- InGaZnO4 (amorphous, low density, 4.75 g/cm³), O atom (bonded to 1 In and 2 Ga; 3.07 Å from the defect) at an O vacancy (charge 0; the missing O was bonded to 2 In and 1 Ga; nearest metals In at 1.5 Å, Ga at 1.9 Å, Zn at 3.0 Å, In at 3.1 Å and Ga at 3.4 Å): r2SCAN (remark: not checked against measurements; a learned potential made the glass; includes a lasting rearrangement of the glass; with the core hole its sign may differ) ΔEB(O 1s, initial state) with respect to the pristine-film O average -0.15 eV, O 1s binding energy shift without final-state effects, relative to the same atom in the absence of the defect -0.22 eV